Simulation summary

Task: estimate the r²SCAN+U+rVV10 result for MgNbOF5·4H2O [P21].
Answer: crystal density 2.59 g/cm3 and energy relative to competing phases 4 meV per atom

Task: estimate the r2SCAN result for ZnAg3Mg2 [Cmmm] (no spin).
Answer: crystal density 7.07 g/cm3, cohesive energy 2.41 eV per atom and total density of states (TDOS) at E_F 0.247 per eV per atom

Task: estimate the r2SCAN result for GaCu2La2 [Immm].
Answer: crystal density 7.19 g/cm3, energy relative to competing phases 48 meV per atom, cohesive energy 4.04 eV per atom and total density of states (TDOS) at E_F 0.93 per eV per atom

Task: estimate the r2SCAN result for RuCu3O6 [R-3].
Answer: crystal density 6.40 g/cm3, energy relative to competing phases 79 meV per atom, cohesive energy 4.26 eV per atom and total density of states (TDOS) at E_F 0.29 per eV per atom

Q: What does r2SCAN give for CdRe2Ti3 [P4/mmm]?
A: The crystal density is 10.67 g/cm3, the energy relative to competing phases is 1 meV per atom, the cohesive energy is 5.39 eV per atom and the total density of states (TDOS) at E_F is 0.71 per eV per atom.

Task: estimate the r2SCAN result for Co3Sr2O8 [R-3m].
Answer: crystal density 5.06 g/cm3, energy relative to competing phases 106 meV per atom and cohesive energy 4.85 eV per atom

Task: estimate the r2SCAN result for HgCsBrCl2 [P4/mmm].
Answer: crystal density 5.05 g/cm3, energy relative to competing phases 27 meV per atom, cohesive energy 2.35 eV per atom and total density of states (TDOS) at E_F 0.07 per eV per atom

Q: What does r²SCAN+rVV10 give for Ta2BaKO6 [Fm-3m]?
A: The crystal density is 8.04 g/cm3, the energy relative to competing phases is -1 meV per atom, the cohesive energy is 6.83 eV per atom and the total density of states (TDOS) at E_F is 0.17 per eV per atom.

Q: What does r²SCAN+rVV10 give for germanium monosulfide [R3m]?
A: The crystal density is 4.23 g/cm3 and the cohesive energy is 3.77 eV per atom.
Measurements on GeS (Pnma) find a cohesive energy of 715 kJ/mol (heats of formation). Measurements on GeS (amorphous) find a density of 3.31 g/cm³ (red-brown form, specific gravity).

Q: What does r2SCAN give for Y2CoC [Immm]?
A: The crystal density is 5.04 g/cm3, the energy relative to competing phases is 41 meV per atom, the cohesive energy is 5.44 eV per atom and the total density of states (TDOS) at E_F is 0.60 per eV per atom.

Q: What does r²SCAN+rVV10 give for mullite-type Ga4Bi2O9?
A: The crystal density is 7.24 g/cm3, the energy relative to competing phases is -17 meV per atom and the cohesive energy is 4.75 eV per atom.

Q: What does r2SCAN give for Ru8LiSi16 [C2/m] (no spin)?
A: The crystal density is 6.13 g/cm3, the cohesive energy is 5.53 eV per atom and the total density of states (TDOS) at E_F is 0.362 per eV per atom.

Q: What does r2SCAN give for Sn4AlPt15 [P4/mmm]?
A: The crystal density is 17.80 g/cm3, the energy relative to competing phases is 0 meV per atom, the cohesive energy is 5.55 eV per atom and the total density of states (TDOS) at E_F is 0.31 per eV per atom.

Q: What does r2SCAN give for Cu2GeTeSe2 [Imm2]?
A: The crystal density is 5.76 g/cm3, the energy relative to competing phases is 11 meV per atom and the total density of states (TDOS) at E_F is 0.03 per eV per atom.

Q: What does r2SCAN give for Li2ZnSnS4 [I-4]?
A: The crystal density is 3.17 g/cm3, the energy relative to competing phases is -22 meV per atom and the cohesive energy is 3.50 eV per atom.
Experimentally, Li2ZnSnS4 (phase not stated) has a density of 3.173 g/cm³ (calculated from X-ray cell).

Q: What does r²SCAN+rVV10 give for ScNb3P6O24 [R3]?
A: The crystal density is 3.08 g/cm3, the energy relative to competing phases is -11 meV per atom and the cohesive energy is 6.09 eV per atom.